Task: estimate the r²SCAN+rVV10 result for H2S at the H-terminated 4H-SiC(0001) surface, one H atom per topmost Si (adsorbed without dissociation, 1.02/nm²).
Answer: deformation energy of the surface 0.00 eV, deformation energy of the adsorbate 0.00 eV, interaction energy of the deformed adsorbate and surface -0.11 eV, nonlocal dispersion term of the adsorption energy -0.09 eV, zero-point energy change on adsorption 0.02 eV and highest harmonic wavenumber of the adsorbate 2705 cm-1

Task: estimate the r²SCAN+rVV10 result for clean RuAl(110) with adsorbed CF3 (adsorbed without dissociation, 1.00/nm²) (remark: at best metastable, as a reacted form is lower in r2SCAN+rVV10).
Answer: deformation energy of the surface 0.10 eV, deformation energy of the adsorbate 0.65 eV, interaction energy of the deformed adsorbate and surface -3.08 eV, nonlocal dispersion term of the adsorption energy -0.23 eV, zero-point energy change on adsorption 0.00 eV and highest harmonic wavenumber of the adsorbate 1052 cm-1